Computed values

With r2SCAN meta-GGA, we obtain for RbDy(SO4)2 (Pnna) an elastic modulus c11 of 92.8 GPa, an elastic modulus c12 of 18.4 GPa, an elastic modulus c13 of 32.6 GPa, an elastic modulus c22 of 44.1 GPa, an elastic modulus c23 of 19.6 GPa and an elastic modulus c33 of 119 GPa.
With r2SCAN meta-GGA, we obtain for marcasite-type RuP2 (Pnnm) an elastic modulus c11 of 416 GPa, an elastic modulus c12 of 119 GPa, an elastic modulus c13 of 131 GPa, an elastic modulus c22 of 504 GPa, an elastic modulus c23 of 44.6 GPa and an elastic modulus c33 of 327 GPa.
Calculations on Na2Mg2(C2O4)3·2H2O (P21/c) with r²SCAN+rVV10 yield an elastic modulus c44 of 9.8 GPa, an elastic modulus c55 of 12.3 GPa, an elastic modulus c66 of 20.4 GPa, an elastic modulus c15 of 8.8 GPa, an elastic modulus c25 of 7.1 GPa and an elastic modulus c35 of 4.6 GPa.
Calculations on CrAu8 (I4/mmm) with r2SCAN meta-GGA yield an elastic modulus c11 of 176 GPa, an elastic modulus c12 of 126 GPa, an elastic modulus c13 of 140 GPa, an elastic modulus c33 of 165 GPa, an elastic modulus c44 of 31.3 GPa and an elastic modulus c66 of 14.8 GPa.